DFT results

SiO2 film on the Si(001) substrate in model 4, model's 39 Si atoms bonded to four O in the amorphous SiO2 in a stack; PBEsol on HSE06 geometries (remark: atoms' shifts narrowly missed their lab check; one small model of the interface; the frozen core made Si's shifts 12% too large in test molecules; includes this model's interface dipole); mean initial-state Si 2p binding-energy shift (relative to the mean line inside the Si): 1.37 eV; lowest initial-state Si 2p binding-energy shift (relative to the mean line inside the Si): 1.01 eV; highest initial-state Si 2p binding-energy shift (relative to the mean line inside the Si): 1.76 eV
HfO2/SiO2/Si(001), model's 13 Si atoms bonded to four O in the amorphous SiO2 on the channel's upper face in a stack; PBEsol on HSE06 geometries (remark: atoms' shifts narrowly missed their lab check; one small model of the interface; the frozen core made Si's shifts 12% too large in test molecules; includes this model's interface dipole); mean initial-state Si 2p binding-energy shift (relative to the mean line inside the Si): 1.41 eV; lowest initial-state Si 2p binding-energy shift (relative to the mean line inside the Si): 0.97 eV; highest initial-state Si 2p binding-energy shift (relative to the mean line inside the Si): 1.82 eV
nitrided SiO2 on Si0.75Ge0.25(110) strained to Si, model's 31 Si atoms bonded to three Si and one Ge in the Si0.75Ge0.25 in a stack; PBEsol on HSE06 geometries (remark: atoms' shifts narrowly missed their lab check; one small model of the interface; the frozen core made Si's shifts 12% too large in test molecules); mean initial-state Si 2p binding-energy shift (relative to the mean line inside the Si0.75Ge0.25): -0.01 eV; lowest initial-state Si 2p binding-energy shift (relative to the mean line inside the Si0.75Ge0.25): -0.19 eV; highest initial-state Si 2p binding-energy shift (relative to the mean line inside the Si0.75Ge0.25): 0.15 eV
SiO2 on the polar planes of Al0.25Ga0.75N, model's 26 Si atoms bonded to four O in the amorphous SiO2 in a stack; PBEsol on HSE06 geometries (remark: atoms' shifts narrowly missed their lab check; one small model of the interface; the frozen core made Si's shifts 12% too large in test molecules); mean initial-state Si 2p binding-energy shift (relative to the mean line inside the amorphous SiO2): -0.08 eV; lowest initial-state Si 2p binding-energy shift (relative to the mean line inside the amorphous SiO2): -1.06 eV; highest initial-state Si 2p binding-energy shift (relative to the mean line inside the amorphous SiO2): 0.45 eV
Si(111)–Si3N4 interface, model's 2 Si atoms bonded to three N and one H in the amorphous Si3N4 in a stack; PBEsol on HSE06 geometries (remark: atoms' shifts narrowly missed their lab check; one small model of the interface; the frozen core made Si's shifts 12% too large in test molecules; includes this model's interface dipole); mean initial-state Si 2p binding-energy shift (relative to the mean line inside the Si): 0.74 eV; lowest initial-state Si 2p binding-energy shift (relative to the mean line inside the Si): 0.58 eV; highest initial-state Si 2p binding-energy shift (relative to the mean line inside the Si): 0.91 eV
SiO2 on relaxed Si0.5Ge0.5(001), model's 29 Si atoms bonded to four O in the amorphous SiO2 in a stack; PBEsol on HSE06 geometries (remark: atoms' shifts narrowly missed their lab check; one small model of the interface; the alloy is an ordered stand-in; the frozen core made Si's shifts 12% too large in test molecules; includes this model's interface dipole); mean initial-state Si 2p binding-energy shift (relative to the mean line inside the Si0.5Ge0.5): 1.34 eV; lowest initial-state Si 2p binding-energy shift (relative to the mean line inside the Si0.5Ge0.5): 1.10 eV; highest initial-state Si 2p binding-energy shift (relative to the mean line inside the Si0.5Ge0.5): 1.82 eV
model 3 of SiO2 on polar 4H-SiC surfaces, model's 23 Si atoms bonded to four O in the amorphous SiO2 in a stack; PBEsol on HSE06 geometries (remark: atoms' shifts narrowly missed their lab check; one small model of the interface; the frozen core made Si's shifts 12% too large in test molecules; includes this model's interface dipole); mean initial-state Si 2p binding-energy shift (relative to the mean line inside the 4H-SiC): 1.03 eV; lowest initial-state Si 2p binding-energy shift (relative to the mean line inside the 4H-SiC): 0.76 eV; highest initial-state Si 2p binding-energy shift (relative to the mean line inside the 4H-SiC): 1.29 eV
Si(001)–Si4O5N2 interface, model's 97 Si atoms bonded to four Si in the Si in a stack; PBEsol on HSE06 geometries (remark: atoms' shifts narrowly missed their lab check; one small model of the interface; the frozen core made Si's shifts 12% too large in test molecules); mean initial-state Si 2p binding-energy shift (relative to the mean line inside the Si): -0.03 eV; lowest initial-state Si 2p binding-energy shift (relative to the mean line inside the Si): -0.61 eV; highest initial-state Si 2p binding-energy shift (relative to the mean line inside the Si): 0.44 eV